[DFT-r2SCAN] wurtzite ZnS (11-20) surface [P6_3mc, hexagonal], terminated by ZnS over ZnS: surface energy = 0.50 J/m2
[DFT-r2SCAN] monoclinic SrZrGe2O7 (11-1) surface [C2, monoclinic], terminated by O over O, Ge (out of GeO) and Sr and, on the other side, terminated by O (out of GeO) over GeO: mean surface energy = 1.36 J/m², mean tensile surface stress averaged over directions = 2.9 N/m
[r²SCAN+rVV10] monoclinic PuIBr [C2/m, monoclinic]: sizes of spin moments (with spin-orbit coupling, Pu) = 5.10 μB, net spin moment (with spin-orbit coupling) = 5.87 μB per formula unit
[PBE0] β-Si3N4 [P6_3/m, hexagonal], Hf–O complex (Hf_{Si}–O_{i}) (remark: the host may rearrange around O_i(-2)): binding energy (positive if they attract) (Hf_Si(0) + O_i(-2) → Hf_Si–O_i(-2)) = 1.29 eV
[DFT-r2SCAN] monoclinic V5Mo2 (001) surface [C2/m, monoclinic], terminated by a half-occupied layer of Mo over V: mean surface energy = 3.16 J/m², mean tensile surface stress averaged over directions = 1.9 N/m
[DFT-r2SCAN] orthorhombic Ba3Ti2O7 (250) surface [Fmm2, orthorhombic], terminated by BaO2 (out of Ba3Ti2O7) over BaTiO2 (out of Ba3Ti2O7), Ba2TiO5 (out of Ba3Ti2O7), Ba2Ti2O5 (out of Ba3Ti2O7) and Ba3Ti2O7: surface energy = 1.03 J/m2
[DFT-HSE06] triclinic C28H28Br2Cd2N4O10 (011) surface [P-1, triclinic], terminated by H over H and H, from the bulk band edges: electron affinity = 2.28 eV
[DFT-r2SCAN] rock-salt BaO (100) surface [Fm-3m, cubic], terminated by BaO over BaO, from the bulk band edges: electron affinity = 0.74 eV; vs experiment: BaO (Fm-3m): electron affinity = 0.57 eV
[DFT-r2SCAN] orthorhombic CaPdSn2 (010) surface [Cmcm, orthorhombic], terminated by Ca over 2 Sn: tensile surface stress averaged over directions = 0.4 N/m
[r²SCAN+rVV10] monoclinic Zn(NO3)2·2H2O (010) surface [P2_1/c, monoclinic], terminated by O over O, N, H, a half-occupied layer of O, H and Zn, from the bulk band edges: electron affinity = 3.62 eV
[r²SCAN on a learned potential's paths] orthorhombic Mo2NiB2, B interstitial migration, path: the easiest that leads in all three directions: migration barrier in all three directions = 1.66 eV
[DFT-r2SCAN] ZrO2, Al interstitial migration, monoclinic, q=+3 (remark: this method missed its lab check): migration barrier (within the (1 0 0) plane) = 2.29 eV